Computed values

GGA-PBE gives Nb2CN (R-3m) (remark: doubtful: it includes the strain energy of another functional's geometry) an enthalpy of formation of -0.87 eV atom⁻¹.
GGA-PBE predicts that tetragonal CoCu<sub>2</sub> (I4/mmm) has an enthalpy of formation of 0.13 eV atom⁻¹.